{"compound": "OH-terminated α-cristobalite SiO2(101) with 4.9 single Si-OH groups per nm²", "system": "band of the O-H stretch of weakly hydrogen-bonded OH bonded to Si (the lower in wavenumber of 2 such; 2 modes per cell) at the reacting site after the step Zn-O-H* + HfCl4 → Zn-O-HfCl3* + HCl (earlier: ZnMe2 binds at O-H and loses Me as CH4, then H2O replaces the grafted group's Me with OH, releasing CH4), 1.6 nm² supercell", "method": "r²SCAN+rVV10", "remark": "not checked against measurements; the product may have lower forms", "infrared intensity (per cell, field normal to the surface) [km/mol]": 130}